Calculated properties

MgZn7Se8 (space group F-43m), Ba on Mg's site, an ordered alloy, with the pure elements as reservoirs by rev-vdW-DF2 with HSE06 band edges (remark: not converged with the cell's size; not checked against measurements) => formation energy with Fermi level in mid gap 0.73 eV, most stable charge with Fermi level in mid gap 0.00 e
isolated slab of 6 cation layers cleaved from bulk rutile TiO₂ (P42/mnm) along the (110) plane, p(2×1), clean surfaces, 2 substitutional N at O sites with 1 O vacancy per 38 Å² cell, dopants in the second cation layer from the surface by r2SCAN+rVV10 (remark: not checked against measurements) => solution energy (taking up NH3 and giving off H2O) 2.981 eV per N, change on doping in the vacuum-level step (face near the dopants minus far face) -1.02 eV
otherwise hydrogen-covered silicon (110) face, gain peak (mostly the Si-H stretch of SiH bonded to three Si) in the infrared difference spectrum (after less before, reacting groups only, field normal to the surface, 20 cm-1 line width) of the step Ge2H6(g) → GeH3* + GeH3* (at two bonded surface atoms (bare Ge and bare Ge)), slab model with a cell area of 1.3 nm² by r2SCAN+rVV10 (remark: the product may have lower forms) => harmonic wavenumber 2177 cm-1
non-crystalline In-Ga oxide of metal composition In:Ga = 2:1, O atom (bonded to 1 In and 2 Ga; 3.16 Å from the defect) at interstitial H (charge +1; as a hydroxyl; nearest metals In at 2.3 Å, In at 2.6 Å, In at 2.7 Å, In at 2.7 Å and Ga at 3.0 Å) by HSE06 on r2SCAN geometries (remark: such values missed their lab check; a learned potential made the glass) => quadrupole coupling C_Q of ¹⁷O -4.01 MHz
diffusion of the pair of substitutional O and a vacancy on N sites along the Σ5 (001) twist grain boundary in rock-salt TiN by r2SCAN (remark: not checked against measurements) => segregation energy from the same defect in bulk TiN (negative if bound) -1.83 eV
amorphous In-Ga-Zn oxide (In:Ga:Zn = 2:1:3), In atom (bonded to 6 O; 3.86 Å from the defect) at an O vacancy holding one H (charge -1; as H on metal; the missing O was bonded to 2 In and 2 Zn; nearest metals Zn at 1.8 Å, Zn at 1.9 Å, In at 2.4 Å, In at 3.1 Å and Zn at 3.5 Å) by r2SCAN (remark: such values missed their lab check, which had only other elements; a learned potential made the glass; the structure isn't a minimum in HSE06; it may ionize in a larger cell; metals trap two of the electrons, and in HSE06 such forms are almost never as stable as charge +1; the sign means little, as η is near 1) => quadrupole coupling C_Q of ¹¹⁵In 166 MHz, field-gradient asymmetry η 0.91
wurtzite ZnO (space group P63mc), Al on Zn's site next to Cu on Zn's site, charge +1, spin 1/2, about Cs symmetry, nucleus: O with 1 Al at 1.77 Å, 2 Zn at 2.01 to 2.02 Å and 1 Cu at 2.18 Å, 2.18 Å from the atom with the most spin by HSE06 => principal ¹⁷O hyperfine value (smallest in size) 1.68 MHz, principal ¹⁷O hyperfine value (middle in size) 2.28 MHz, principal ¹⁷O hyperfine value (largest in size) -2.46 MHz, core-polarization part of the isotropic ¹⁷O hyperfine coupling 0.69 MHz
Cl at an interstitial site in amorphous In-Zn oxide (In:Zn = 2:1 at. ratio), site hosting it as a chloride ion at q = -1, Cl bound to two Zn (2.32, 2.35 Å) and one In (2.60 Å), Fermi energy at the conduction band edge, ½Cl₂ reference by DD-PBE0 (remark: a learned potential made the glass; not checked against measurements; one site in one model; includes a lasting rearrangement of the glass) => formation energy (charge -1) -0.54 eV
hafnon (HfSiO₄), (Al_Si–Y_Hf) defect complex, charge -1, spin 1/2, about Cs symmetry, nucleus: Si with 4 O at 1.62 to 1.63 Å, 3.49 Å from the atom with the most spin, mean of 2 alike by DD-PBE0 on HSE06 geometries => net spin on the atom (in its Voronoi cell) 0.000 electrons
bond-breaking step that turns adsorbed SiH₃F into adsorbed SiH₃ plus fluorine adatom on Si/Ti-terminated Ti₅Si₃(0001) by r2SCAN+rVV10//rev-vdW-DF2 (remark: the same calculation in rev-vdW-DF2 missed its lab check; run without spin, with rev-vdW-DF2's change with spin added; the program warned about an electronic state; it probably has a faster way to split) => activation barrier from the adsorbed reactant 0.40 eV, energy of the transition state relative to the gas-phase reactant -2.33 eV
diffusion of As through the fcc Rh lattice by RPBE (remark: the same calculation in r2SCAN missed its lab check) => energy of the substitutional As above the most stable state of As there 0.00 eV, energy of the pair of substitutional As and a vacancy on Rh sites above the most stable state of As there 1.34 eV
rhombohedral AlLaO₃, Bi_La defect, chemical potentials referenced to the elemental phases by rev-vdW-DF2 with HSE06 band edges (remark: not checked against measurements) => formation energy with Fermi level in mid gap 6.43 eV, most stable charge with Fermi level in mid gap 0.00 e